With DFT-HSE06, we obtain for Mg on C's site next to Mg on C's site in C [Fd-3m] (in its lowest form at each charge) an algebraically smallest eigenvalue of Pij, the elastic dipole tensor, in the -2 charge state with EF at the valence-band edge (positive if the crystal expands) of 23.7 eV, an intermediate principal double-force moment of the defect (elastic dipole, positive = expansive), charge -2, Fermi level at the top of the valence band of 66.3 eV and a P_max(q = -2, EF = E_VBM), largest eigenvalue of the elastic dipole tensor (positive = expansion) of 66.3 eV.
With DFT-r2SCAN, we obtain for the complex formed by Si-site Mg and Si-site P in 4H-silicon carbide [P6₃mc, no. 186] (in its lowest form at each charge) (remark: not checked against measurements) an algebraically smallest eigenvalue of Pij, the elastic dipole tensor, in the -1 charge state with EF at the valence-band edge (positive if the crystal expands) of 5.3 eV, an intermediate principal double-force moment of the defect (elastic dipole, positive = expansive), charge -1, Fermi level at the top of the valence band of 7.6 eV and a P_max(q = -1, EF = E_VBM), largest eigenvalue of the elastic dipole tensor (positive = expansion) of 7.9 eV.
With DFT-r2SCAN, we obtain for the complex formed by Hf-site Y and an O vacancy in monoclinic hafnium oxide (in its lowest form at each charge) (remark: the supercell may bias an open shell's anisotropy; not checked against measurements) a lowest eigenvalue of the elastic dipole tensor in charge state 0 (positive for lattice expansion) of 4.1 eV, a middle principal value of the elastic dipole tensor Pij at q = 0 (positive = expands the crystal) of 4.9 eV and an elastic dipole tensor, max. principal value (q = 0, > 0 for expansion) of 8.6 eV.
Calculations on the complex formed by Si-site Sn and H at an interstitial site in α-quartz silica (in its lowest form at each charge) with DFT-HSE06 (remark: depends on the cell's size; not checked against measurements) yield an algebraically smallest eigenvalue of Pij, the elastic dipole tensor, in the -1 charge state with EF at the valence-band edge (positive if the crystal expands) of 5.1 eV, an intermediate principal double-force moment of the defect (elastic dipole, positive = expansive), charge -1, Fermi level at the top of the valence band of 7.6 eV and a P_max(q = -1, EF = E_VBM), largest eigenvalue of the elastic dipole tensor (positive = expansion) of 15.7 eV.
Calculations on Ga on Si's site next to interstitial Cr in diamond cubic Si [Fd-3m] (in its lowest form at each charge) with DD-r2SCAN yield a lowest eigenvalue of the elastic dipole tensor in charge state 0 (positive for lattice expansion) of 6.1 eV, a middle principal value of the elastic dipole tensor Pij at q = 0 (positive = expands the crystal) of 6.1 eV and an elastic dipole tensor, max. principal value (q = 0, > 0 for expansion) of 6.7 eV.
Calculations on the complex formed by Ga-site Ca and N-site F in gallium nitride (in its lowest form at each charge) with DFT-r2SCAN (remark: not checked against measurements) yield an algebraically smallest eigenvalue of Pij, the elastic dipole tensor, in the -1 charge state with EF at the valence-band edge (positive if the crystal expands) of 10.4 eV, an intermediate principal double-force moment of the defect (elastic dipole, positive = expansive), charge -1, Fermi level at the top of the valence band of 16.6 eV and a P_max(q = -1, EF = E_VBM), largest eigenvalue of the elastic dipole tensor (positive = expansion) of 24.9 eV.
Calculations on the complex formed by Al-site Zr and Al-site Zr in aluminum nitride (in its lowest form at each charge) with DFT-HSE06 (remark: not checked against measurements) yield an algebraically smallest eigenvalue of Pij, the elastic dipole tensor, in the -1 charge state with EF at the valence-band edge (positive if the crystal expands) of 5.8 eV, an intermediate principal double-force moment of the defect (elastic dipole, positive = expansive), charge -1, Fermi level at the top of the valence band of 34.1 eV and a P_max(q = -1, EF = E_VBM), largest eigenvalue of the elastic dipole tensor (positive = expansion) of 38.3 eV.
Calculations on the complex formed by Ga-site In and an O vacancy in monoclinic gallium oxide (in its lowest form at each charge) with DFT-r2SCAN (remark: not checked against measurements) yield a lowest eigenvalue of the elastic dipole tensor in charge state 0 (positive for lattice expansion) of -1.3 eV, a middle principal value of the elastic dipole tensor Pij at q = 0 (positive = expands the crystal) of 5.5 eV and an elastic dipole tensor, max. principal value (q = 0, > 0 for expansion) of 6.3 eV.